According to r²SCAN, intermetallic K₂AuBi (space group No. 63) has a density of 5.66 g/cm³, an energy above competing phases of -29 meV/atom and a cohesive energy of 2.38 eV/atom.